First-principles data

Task: estimate the r2SCAN+rVV10//rev-vdW-DF2 result for the reaction MoH2Cp2* → MoHCp2* + H* on Mo(110) precovered with 11.4 O per nm² (1.75 nm² cell) (remark: the same calculation in rev-vdW-DF2 missed its lab check on clean surfaces' barriers; the layer has a lower arrangement that the search missed; the barrier may be far too high, as the path may not begin at the reactant's lowest pose; the layer rearranges into a higher form than its reference, and a lower one may exist; a lower path, on which other bonds change too, may exist; it binds differently on the clean surface).
Answer: energy of the transition state less that on the clean surface, both relative to the gas 4.07 eV

Q: What does RPBE//rev-vdW-DF2 give for the reaction Ti(C6H6)2* → Ti(cyclo[CCHCHCHCHCH])(C6H6)* + H* on Si-terminated C54-TiSi2(111) precovered with 15.4 Si per nm² (1.82 nm² cell) (remark: the barrier may be too high, as the path starts above the reactants' lowest state; the layer is metastable; the barrier may be too low, as DFT didn't follow the whole path; it binds differently on the clean surface; the clean surface's cell may differ in width)?
A: The energy of the transition state less that on the clean surface, both relative to the gas is 0.19 eV.

Q: What does RPBE//rev-vdW-DF2 give for the reaction Rh(acac)3* → Rh(CH3C(O)CHC(CH2)O)(acac)2* + H* on Rh(111) precovered with 5.7 CO per nm² (1.57 nm² cell, acac: acetylacetonate)?
A: The energy of the transition state less that on the clean surface, both relative to the gas is 1.14 eV.

Q: What does r2SCAN+rVV10//rev-vdW-DF2 give for the reaction Si2H6* → SiH3SiH2* + H* on Si-terminated tetragonal MoSi2(112) precovered with 4.0 N(CH3)2 per nm² (1.24 nm² cell) (remark: the same calculation in rev-vdW-DF2 missed its lab check on clean surfaces' barriers; the barrier may be too high, as the path starts above the reactants' lowest state; the saddle is mainly another motion than the bond's breaking; it binds differently on the clean surface)?
A: The energy of the transition state less that on the clean surface, both relative to the gas is 0.59 eV.

Q: What does RPBE//rev-vdW-DF2 give for the reaction Ru(chd)(CO)3* → Ru(cyclo[CH2CHCHCHCHCH])(CO)3* + H* on Ru(0001) precovered with 7.5 CO per nm² (1.59 nm² cell, chd: 1,3-cyclohexadiene) (remark: the barrier may be too high, as the path starts above the reactants' lowest state; it binds differently on the clean surface; the clean surface's cell may differ in width)?
A: The energy of the transition state less that on the clean surface, both relative to the gas is 2.89 eV.

Q: What does optB88-vdW//rev-vdW-DF2 give for the reaction Ir(EtCp)(cod)* → Ir(cyclo[C(CHCH3)CHCHCHCH])(cod)* + H* on Ir(111) precovered with 1.2 (EtCp) per nm² (1.61 nm² cell, cod: 1,5-cyclooctadiene) (remark: the same calculation in rev-vdW-DF2 missed its lab check on clean surfaces' barriers; the barrier may be too high, as the path starts above the reactants' lowest state; it binds differently on the clean surface)?
A: The energy of the transition state less that on the clean surface, both relative to the gas is 0.29 eV.

Task: estimate the RPBE//rev-vdW-DF2 result for the reaction Ni(CO)4* → Ni(CO)3* + CO* on Ni/Si-terminated NiSi(111) precovered with 2.6 H per nm² (1.16 nm² cell) (remark: only an estimate, as no saddle converged; the clean surface's value is doubtful).
Answer: energy of the transition state less that on the clean surface, both relative to the gas -0.16 eV

Task: estimate the optB88-vdW//rev-vdW-DF2 result for the reaction CH* → C* + H* on Al/Sc-terminated Al3Sc(111) precovered with 14.6 N per nm² (1.16 nm² cell) (remark: the same calculation in rev-vdW-DF2 missed its lab check on clean surfaces' barriers; the layer has a lower arrangement that the search missed; the barrier may be too high, as the path starts above the reactants' lowest state; the surface itself rearranges; counts from the reactant's rearranged layer; may include a further rebuilding of the surface).
Answer: energy of the transition state less that on the clean surface, both relative to the gas -0.20 eV

Q: What does optB88-vdW//rev-vdW-DF2 give for the reaction HI* → H* + I* on Al-terminated θ-CuAl2(001) precovered with 10.9 F per nm² (1.46 nm² cell) (remark: the same calculation in rev-vdW-DF2 missed its lab check on clean surfaces' barriers; the layer has a lower arrangement that the search missed; the surface itself rearranges; counts from the reactant's rearranged layer; the top may be too high, as its layer is in a higher form than the reactant's; the search may have missed a lower arrangement of the layer; may include a further rebuilding of the surface; only an estimate, as no saddle converged; the top lies below the separated reactants or products)?
A: The energy of the transition state less that on the clean surface, both relative to the gas is 0.23 eV.

Q: What does RPBE//rev-vdW-DF2 give for the reaction SiH2I2* → SiH2I* + I* on Si-terminated PtSi(011) (axes b < a < c) precovered with 3.8 CH2CHCH2 per nm² (1.58 nm² cell) (remark: the barrier may be too high, as the path starts above the reactants' lowest state; it binds differently on the clean surface)?
A: The energy of the transition state less that on the clean surface, both relative to the gas is 1.30 eV.

Task: estimate the rev-vdW-DF2 result for the reaction Al(C2H5)3* → Al(C2H5)2* + C2H5* on Al/Ni-terminated NiAl(110) precovered with 6.4 Cl per nm² (0.94 nm² cell) (remark: this method missed its lab check on clean surfaces' barriers; the layer rearranges into a higher form than its reference, and a lower one may exist; the search may have missed a lower arrangement of the layer; it binds differently on the clean surface).
Answer: energy of the transition state less that on the clean surface, both relative to the gas 0.34 eV